{"compound": "C8H6CrSe4", "space_group": "P-1", "method": "r2SCAN+rVV10", "calculated E_gap [eV]": 1.84}
{"compound": "beta-NbPt3", "system": "at 15 GPa", "method": "HSE06", "calculated E_gap [eV]": 0.00}
{"compound": "Pb3Se4", "space_group": "C2/m", "method": "HSE06", "calculated E_gap [eV]": 0.00}
{"compound": "PAt3", "space_group": "R-3", "method": "HSE06+D3(BJ)", "calculated E_gap [eV]": 2.21}
{"compound": "Zr2Ti2MoC4", "space_group": "Cm", "system": "-4.5% biaxial strain in the (001) plane", "method": "PBEsol", "calculated E_gap [eV]": 0.00}
{"compound": "BaGa4O7", "space_group": "Pmn21", "system": "-1% biaxial strain in the (001) plane", "method": "DD-r2SCANH", "calculated E_gap [eV]": 6.10}
{"compound": "Fe6AlSnC2", "space_group": "I4/mmm", "method": "r2SCAN", "calculated E_gap [eV]": 0.00}
{"compound": "MgZn6Se5Te2", "space_group": "R3m", "system": "+0.8% biaxial strain in the (0001) plane", "method": "r2SCAN", "calculated E_gap [eV]": 0.82}
{"compound": "orthorhombic InVO4", "system": "+3% biaxial strain in the (001) plane", "method": "r2SCAN+rVV10", "calculated E_gap [eV]": 3.50}
{"compound": "Ti2V2C3", "space_group": "R3m", "system": "at 6 GPa", "method": "optB86b-vdW", "calculated E_gap [eV]": 0.00}
{"compound": "AgZnBi", "space_group": "C2/m", "method": "HSE06", "calculated E_gap [eV]": 0.00}
{"compound": "Zr3TiN", "space_group": "Pm-3m", "method": "r2SCAN", "calculated E_gap [eV]": 0.00}
{"compound": "Fe3CoNi12", "space_group": "P4/mmm", "method": "PBEsol", "calculated E_gap [eV]": 0.00}
{"compound": "AgF2H", "space_group": "R-3m", "method": "GW (G0W0@PBE)", "calculated E_gap [eV]": 4.55}
{"compound": "Sc2S3", "space_group": "Fddd", "system": "+1.2% biaxial strain in the (001) plane", "method": "r2SCAN+D3(BJ)", "calculated E_gap [eV]": 1.32, "lab value": "unstrained Sc2S3 (Fddd): band gap = 2.8 eV"}
{"compound": "CoNi5", "space_group": "P-62m", "system": "-1% biaxial strain in the (0001) plane", "method": "TM", "calculated E_gap [eV]": 0.00}